formula & symmetry & case & functional & remark & result & measured \\
\hline
CsGeSbBr6 & P312 & (11-20) surface, 10.8 Å film & PBEsol & - & surface energy 0.13 J/m² & - \\
RuRhPtAl3 & Amm2 & neutral Rh-on-Pt antisite, 24-atom cell, from the pure elements & r²SCAN & - & defect formation energy -0.21 eV & - \\
rhombohedral GaAl5N5P & R3, No. 146 & - & PET-OMat-S+D3(BJ) (machine-learned potential) & - & volume 11.9 Å³ per atom & - \\
rhombohedral BiY4Mg3 & R-3m, No. 166 & - & WC & - & density of states within about 0.2 eV of the Fermi level 0.797 states/eV per atom & - \\
monoclinic AuNi2CoN & P2/m, No. 10 & - & PBEsol & - & lattice constant a 3.726 Å; lattice constant b 3.809 Å; lattice constant c 3.809 Å & - \\
tetragonal Ag8Rh (001) surface & I4/mmm, No. 139 & slab thickness = 4.1 Å & PBEsol & doubtful & density of states within about 0.2 eV of the Fermi level 0.552 states/eV per atom & - \\
cubic YNaRb2Cl6 & Fm-3m, No. 225 & - & SevenNet-0 (machine-learned potential) & - & volume 31.5 Å³ per atom & - \\
monoclinic RbCsO2Cl (010) surface & Cm, No. 8 & slab thickness = 7.3 Å & mBEEF & doubtful: it includes the strain energy of another functional's geometry & surface energy 0.22 J/m² & - \\
tetragonal Zr5Te4 & I4/m, No. 87 & point defect Cd_Zr (12-fold site), 1 out of 15 & r²SCAN & - & substitution energy 1.08 eV & - \\
La2Au4CuGa3 & P-4m2 & - & LDA & - & energy of formation -0.65 eV per atom & - \\
A15 Fe (001) surface & Pm-3n, No. 223 & slab thickness = 5.0 Å & PBEsol & - & surface energy 2.84 J/m² & Fe (phase not stated): mean surface energy = 1.95 J/m² (crystal-vapor) \\
tetragonal ordered In0.4Ga0.4Al0.2Sb & I-4m2, No. 119 & point defect Zn_Ga, 1 out of 6 & PET-OMAD-S+D3(BJ) (machine-learned potential) & - & substitution energy 0.47 eV & - \\
monoclinic HgNaSe & C2/m, No. 12 & - & HSE12 & - & mean electron mass 0.24 electron masses & - \\
orthorhombic ordered In0.6Al0.4P0.2As0.8 & Imm2, No. 44 & point defect Si_As (site 4 of 4), 1 out of 20 & HSE06 & - & calculated widest gap near the Fermi level 1.196 eV; calculated gap between filled and empty levels 0.000 eV & - \\
ZrSn3S7Se & P1 & Bi substituting for S (site 3 of 7), 1 in 14 & LDA & - & calculated gap between filled and empty levels 0.000 eV & - \\
Ca8Ga2Si & C2/m & - & MACE-MPA-0 (machine-learned potential) & without LO-TO splitting & top optical phonon 192 cm⁻¹ & - \\
trigonal CuSrO6I (11-20) surface & P312, No. 149 & slab thickness = 10.3 Å & HISS & - & net moment 0.11 μB per atom & - \\
U4Ir4TlIn & P4/m & - & PET-OMat-S (machine-learned potential) & - & bulk modulus 139 GPa & - \\
tetragonal TaYGe & P4/nmm, No. 129 & - & HISS & - & density of states within about 0.4 eV of the Fermi level 0.593 states/eV per atom & - \\
hexagonal GaPdLa & P-62m, No. 189 & - & MS1 & - & density of states within about 0.4 eV of the Fermi level 0.596 states/eV per atom & - \\
trigonal AlCo4W (10-10) surface & P-3m1, No. 164 & slab thickness = 12.0 Å & PBEsol & - & work function 4.50 eV & - \\
trigonal AlAuNiZr (10-10) surface & P-3m1, No. 164 & slab thickness = 3.7 Å & HSE06 & - & calculated band gap 0.00 eV & - \\
tetragonal Ru2VSi & P4_2/mmc, No. 131 & - & MACE-MPA-0 (machine-learned potential) & - & elastic constant C44 123.8 GPa; highest zone-centre vibration of the computed cell 361.8 cm⁻¹; Poisson's ratio (Hill average) 0.319; longitudinal speed of sound in a polycrystal 6.899 km/s; transverse speed of sound in a polycrystal 3.557 km/s; elastic Debye temperature 504.1 K & - \\
trigonal FeNaO6I (11-20) surface & P312, No. 149 & slab thickness = 10.0 Å & PBEsol+U & - & ionization potential 6.55 eV & - \\
tetragonal ordered Zn0.5Cd0.5SnSb2 & I-4, No. 82 & - & r²SCAN & - & volume 33.3 Å³ per atom & - \\
CoAu3Cu2Sn6 & C2/m & (100) surface, 19.4 Å film & PBEsol & - & work function 4.70 eV & - \\
Fe2CoGe & P4/mmm & neutral Co vacancy, 32-atom cell, from the pure elements & r²SCAN & doubtful & defect formation energy 0.97 eV & - \\
monoclinic GaInScN3 & Cc, No. 9 & point defect V_Sc[0], 36-atom supercell, elemental reference states & r²SCAN+rVV10 & - & defect formation energy 9.97 eV & - \\
rhombohedral Ni2Fe2Mn & R-3m, No. 166 & point defect Cu_Fe, 1 out of 14 & PBEsol & - & density of states within about 0.4 eV of the Fermi level 1.394 states/eV per atom; spin polarisation near the Fermi level 0.18 %; net spin moment of the cell 49.34 μB; largest spin moment on one atom 2.439 μB & - \\
IrPdSi2 & P21/m & - & PBEsol & - & density of states within about 0.2 eV of the Fermi level 0.230 states/eV per atom; shear modulus (Hill average) 87.04 GPa; Young's modulus (Hill average) 227.8 GPa; Poisson's ratio (Hill average) 0.308; longitudinal speed of sound in a polycrystal 5.541 km/s; transverse speed of sound in a polycrystal 2.916 km/s & - \\
rhombohedral CuCo3Nb2 & R-3m, No. 166 & point defect Cu_Nb[0], 24-atom supercell, elemental reference states & PET-OMat-S (machine-learned potential) & - & defect formation energy 0.53 eV & - \\
Rh5CuAl4 & P4/mmm & - & PBEsol & - & volume 13.0 Å³ per atom & - \\